First-principles data

Within PBEsol+DMFT, Zr2NbMoN4 (Pmm2) is found to have a highest long-lived on-site d-electron moment in the paramagnetic (PM) phase of 0.162 μB, a largest instantaneous d-shell moment m$_{inst}$ of 1.646 μB and a quasiparticle mass enhancement of 1.100.